Simulation summary

orthorhombic NbPd₈Ti (001) (Amm2) / learned potential, on a structure that it relaxed and DFT didn't / hydrogen adsorption energy predicted by a machine-learning interatomic potential on a structure optimised by the potential rather than by DFT: -0.48 eV / OH adsorption energy E_ads by machine-learned force field (MLFF-optimised geometry, not re-optimised with DFT): 0.43 eV / MLIP adsorption energy of H relative to that of OH (MLIP-relaxed structure, no DFT relaxation): -0.92 eV